First-principles data

## Zn2Au4ScMg in #166, R-3m chemical order, 100% hetero-pairs
r2SCAN meta-GGA results
cell length a: 4.574 angstrom
c lattice constant: 22.49 angstrom
mass per unit volume: 12.07 g/cc
mean nearest-neighbour distance: 2.774 angstrom

## PtSi in #12
DFT (PBEsol) results
density of electronic states g(E) within roughly 0.2 eV on either side of the Fermi level: 0.297 states/eV per atom
G_H: 31.30 GPa
Young's modulus E in the Hill approximation: 88.75 GPa
ν (Hill average): 0.418
polycrystalline P-wave velocity: 4.313 km/s
S-wave velocity of the polycrystalline material: 1.621 km/s

## YNa2SbTe4 in #10
DFT (PBEsol) results
frequency of the lowest Γ-point optical mode (negative values denote imaginary frequencies): 39.82 cm^-1

## Al2MnSi in #194
MACE-MPA-0 (machine-learned potential) results
G_H: 65.67 GPa
Young's modulus E in the Hill approximation: 170.4 GPa
second-order elastic constant C11: 224.9 GPa
second-order elastic constant C12: 135.7 GPa
second-order elastic constant C13: 64.51 GPa
second-order elastic constant C33: 281.9 GPa

## Mo2TaN3 in #155
PET-MAD-S 1.6 (machine-learned potential) results
remark: without LO-TO splitting
highest Γ-point phonon frequency: 479 cm^-1

## Sr2HgPBi in #11
MACE-MPA-0 (machine-learned potential) results
remark: without LO-TO splitting
highest Γ-point phonon frequency: 299 cm^-1

## Ta3Ru4Ti in I4/mmm
PET-OMat-S (machine-learned potential) results
volume per atom: 15.7 Å³ per atom

## Pt5Ta in #189
vdW-DF-cx results
calculated electronic band gap: 0.00 eV

## FeCs2F6 in #164, nonmagnetic calculation
r2SCAN meta-GGA results
density of electronic states g(E) within roughly 0.4 eV on either side of the Fermi level: 0.927 states/eV per atom

## SnLa2I2 in #166
HSE06+D3 results
calculated min. direct gap: 0.772 eV

## VAs2 in #139
r2SCAN meta-GGA results
second-order elastic constant C13: 97.28 GPa
second-order elastic constant C33: 123.9 GPa
second-order elastic constant C44: 56.54 GPa
ν (Hill average): 0.282
polycrystalline P-wave velocity: 5.299 km/s
S-wave velocity of the polycrystalline material: 2.921 km/s

## Al6N3P2As in Pmm2
r2SCAN meta-GGA results
589 nm reflectivity: 20.11 %
refractive index at a wavelength of 589 nm: 2.359
extinction coefficient k at 589 nm: 0.727
refractive index at a wavelength of 193 nm: 2.143
extinction coefficient k at 193 nm: 2.564